1. Ag₂Ga₃Al₆ (R3̄m), Cd_Ga (site 1 of 2), 1 out of 12: PET-OMat-S (machine-learned potential) substitutional energy 0.40 eV
2. Mg₃Pd₄Sb (R3̄m), neutral Vac_Sb, 32-atom simulation cell: r2SCAN-L mean density of states in a window of roughly ±0.4 eV centred on EF 0.383 states/eV per atom
3. NbMoS2Se2 (P-1), neutral Mo-on-Se antisite (next to 2 Mo and 1 Nb), 24-atom cell, from the pure elements: DFT-r2SCAN (remark: doubtful: it includes the strain energy of another functional's geometry) E_form 3.78 eV
4. CeNi₂P₂ (I4/mmm): DFT-PBEsol volume per atom 14.1 Å^3/atom
5. FeTaTe₃ (P2₁/m), 2D sheet, 1L: DFT (LDA) mean density of states in a window of roughly ±0.2 eV centred on EF 0.415 states/eV per atom, highest spin magnetic moment among all atomic sites 1.864 Bohr magnetons
6. Y₆PdBi₂ (P6̄2m), (101̄0)-oriented surface, 14.5 Å slab: DFT-PBEsol E_vac − EF 3.21 eV
7. TaCuGe₂ (P4/nmm), neutral Bᵢ, 32-atom simulation cell: DFT-r2SCAN maximum host-atom displacement 0.273 Å
8. TaV₂Si₆ (C222): DFT-HSE06 mean density of states in a window of roughly ±0.2 eV centred on EF 0.332 states/eV per atom
9. Cu₃Nb₂O₈ (P1̄), (001)-oriented surface, 11.5 Å slab: DFT-PBEsol (remark: not the ground state) surface energy per unit area 0.92 J/m^2
10. BaYBi (I4/mmm): DFT-PBEsol E_form -0.74 eV atom⁻¹
11. In₂Ga₃As₃Sb₂ (Cm), (010)-oriented surface, 4.2 Å slab: DFT-r2SCAN mean NN distance 2.490 Å, film thickness measured between the outermost atomic centers 3.125 Å, separation of the closest pair of atoms 2.389 Å
12. Hf₄MnFe₃ (P4/mmm), neutral Hf_Mn, 32-atom simulation cell, with respect to the elemental phases: DFT-PBEsol E_form 2.19 eV
13. HfMoN2 (Pnma), (010) surface, 7.5 Å film: optPBE-vdW mean density of states in a window of roughly ±0.2 eV centred on EF 0.408 states/eV per atom
14. Ca₂RhGeSn (C2/m): DFT-HSE06 theoretical bandgap energy 0.00 eV
15. Pb₂Sn₈Se₅Te₅ (P1), As_Te (site 2 of 5), 1 out of 10: MACE-MPA-0 (machine-learned potential) substitutional energy 0.63 eV
16. Ni₃Ge₂ (R3̄m), (0001)-oriented surface, 12.2 Å slab: HISS theoretical bandgap energy 0.00 eV
17. Co₂NiCu₅ (Pmm2), neutral Vac_Cu (site 1 of 5), 32-atom simulation cell: DFT-PBEsol average outward breathing displacement of the defect's nearest neighbours -0.032 Å, maximum host-atom displacement 0.049 Å
18. Pt3Ag2 (P-3m1), (0001) surface, 11.8 Å film: DFT-PBEsol E_vac − EF 5.99 eV
19. Ta₃Cu₂Al₃ (P3m1), (112̄0)-oriented surface, 10.9 Å slab: r2SCAN+SOC (remark: doubtful: it includes the strain energy of another functional's geometry) surface energy per unit area 1.80 J/m^2
20. Sc₄NS (C2/m), (010)-oriented surface, 5.0 Å slab: BEEF-vdW (remark: doubtful: it includes the strain energy of another functional's geometry) surface energy per unit area 1.46 J/m^2
21. InSbSe₂ (R3̄m), Br_Se, 1 out of 14: PET-OMAD-S (machine-learned potential) substitutional energy 0.03 eV
22. Au5AgSb (P4/mmm), neutral Ag vacancy, 28-atom cell, from the pure elements: DFT-r2SCAN E_form 0.61 eV
23. La₂Ni₂Sn (P4/mbm): DFT-PBEsol mean density of states in a window of roughly ±0.2 eV centred on EF 0.735 states/eV per atom, Hill-averaged shear modulus GH 31.22 GPa, Young's modulus (Voigt–Reuss–Hill average) 82.80 GPa, elastic tensor component C11 107.5 GPa, elastic tensor component C12 59.03 GPa, elastic tensor component C13 68.40 GPa
24. ScFeGe (I4/mmm), (100) surface, 7.8 Å film: SevenNet-0 (machine-learned potential) surface energy per unit area 1.47 J/m^2
25. CoRhAs₂ (P2₁/m), (010)-oriented surface, 3.5 Å slab: r2SCAN-L (remark: doubtful) mean density of states in a window of roughly ±0.2 eV centred on EF 0.625 states/eV per atom
26. CaAuZnGa₂ (Imm2), neutral Vac_Ga (5-fold site), 25-atom simulation cell, with respect to the elemental phases: DFT-r2SCAN E_form 1.36 eV
27. SrZnSbF (P4/nmm), neutral Zn_Sb, 32-atom simulation cell, with respect to the elemental phases: MACE-MPA-0 (machine-learned potential) E_form 1.24 eV
28. RuPt₄Pd₃ (I4/mmm), neutral Vac_Pd (next to 8 Pt and 4 Ru), 32-atom simulation cell: DFT-r2SCAN mean density of states in a window of roughly ±0.4 eV centred on EF 1.300 states/eV per atom
29. Y₃NO₃ (R3̄m), neutral Vac_O, 28-atom simulation cell, with respect to the elemental phases: DFT-PBEsol E_form 6.70 eV
30. CoGaSn (F4̄3m), Cu_Ga, 1 out of 8: WC mean density of states in a window of roughly ±0.4 eV centred on EF 0.704 states/eV per atom
31. Sr₃AlO₄F (I4/mcm), La_Sr (10-fold site), 1 out of 12: PET-OMat-S (machine-learned potential) substitutional energy -0.22 eV
32. HfZr4TiSi4 (P4/m): SCAN+rVV10 mean density of states in a window of roughly ±0.4 eV centred on EF 0.751 states/eV per atom